Calculations on the anatase polymorph of TiO$_2$ with 1 Be and 2 Sb incorporated substitutionally at Ti sites for every 8 formula units (lowest-energy configuration found, zero stress) with DFT-PBEsol (remark: the same calculation in r2SCAN+rVV10 missed its lab check; the rutile cell is partly reconstructed; these methods wrongly put other TiO2 phases below rutile) yield an energy relative to the rutile phase of 73.5 meV per formula unit.
With HSE06 on r²SCAN+rVV10 geometries, we obtain for brookite TiO2 with 1 Al for Ti and 1 F for O in 16 formula units (lowest-energy configuration found, zero stress) (remark: the same calculation in r2SCAN+rVV10 missed its lab check; these methods wrongly put other TiO2 phases below rutile; the brookite cell's phonons weren't tested) an energy relative to the rutile phase of -34.8 meV per formula unit.
Calculations on the anatase polymorph of TiO$_2$ with 1 O-site vacancy and substitution of 1 Ti by Zn per 12 formula units (lowest-energy configuration found, zero stress) with DFT (LDA) (remark: the same calculation in r2SCAN+rVV10 missed its lab check; these methods wrongly put other TiO2 phases below rutile) yield an energy relative to the rutile phase of -9.2 meV per formula unit.
With HSE06 on r²SCAN+rVV10 geometries, we obtain for anatase TiO2 with 5 Ge for Ti in 8 formula units (one quasi-random cell, stress-free) (remark: the same calculation in r2SCAN+rVV10 missed its lab check; these methods wrongly put other TiO2 phases below rutile) an energy relative to the rutile phase of 72.6 meV per formula unit.
With DFT (LDA), we obtain for brookite TiO2 with 1 Si for Ti in 16 formula units (stress-free) (remark: the same calculation in r2SCAN+rVV10 missed its lab check; these methods wrongly put other TiO2 phases below rutile; the brookite cell's phonons weren't tested) an energy relative to the rutile phase of -25.4 meV per formula unit.
Calculations on an α-PbO$_2$-type TiO$_2$ supercell of 8 formula units with 1 Ti replaced by Mg and another 1 by W (lowest-energy configuration found, zero stress) with DFT-PBEsol (remark: the same calculation in r2SCAN+rVV10 missed its lab check; these methods wrongly put other TiO2 phases below rutile; the α-PbO2-type cell's phonons weren't tested) yield an energy relative to the rutile phase of -21.4 meV per formula unit.
With DFT (LDA), we obtain for the anatase polymorph of TiO$_2$ with 1 O-site vacancy and substitution of 1 Ti by Ba per 16 formula units (lowest-energy configuration found, zero stress) (remark: the same calculation in r2SCAN+rVV10 missed its lab check; the rutile cell is partly reconstructed; the rutile cell can't hold a distortion that may lower it; the anatase cell is partly reconstructed; these methods wrongly put other TiO2 phases below rutile) an energy relative to the rutile phase of -28.3 meV per formula unit.